## MnSeTe, sheet, two layers, parallel, Se over Te
HSE results
DOS within ~0.2 eV of EF: 0.332 states/eV per atom
degree of spin polarisation around EF: 72.92 %
maximum local spin moment: 3.863 Bohr magnetons

## Ge5Pb (space group P2_1/m, monoclinic)
r2SCAN-L results
remark: doubtful: it includes the strain energy of another functional's geometry
E_f: 0.13 eV per atom

## AuCsSe (space group Cmcm, orthorhombic)
GGA-PBEsol results
hole effective mass mh* harmonically averaged over directions: 0.769 mₑ

## Co3Ni (space group C2/m, monoclinic)
PET-OMat-S (machine-learned potential) results
incompressibility: 172 GPa